First-principles data

Q: What does HSE06-D3(BJ)//r2SCAN+rVV10 give for tricarbonyl(trimethylenemethane)ruthenium adsorbed on a full inhibitor layer of aniline (bound by aniline → aniline*; 3.3 per nm²), less one molecule per cell, on amorphous HfO$_2$ bearing 6.7 fluorine atoms per square nanometer (simulation cell cross-section 1.19 nm²) (remark: not checked against measurements; one patch of a glass that a learned potential made; the slab has a lower form)?
A: The adsorption energy for molecular (undissociated) adsorption, negative if favourable is -0.79 eV.